Calculations on Ti2ZrMoSe3S5 in Cm with PET-OMat-S (machine-learned potential) (remark: doubtful: it includes the strain energy of another functional's geometry) yield an energy relative to the composition-weighted average of Ti2ZrMoSe8 and Ti2ZrMoS8 in their C2/m forms of -2.089 meV per atom.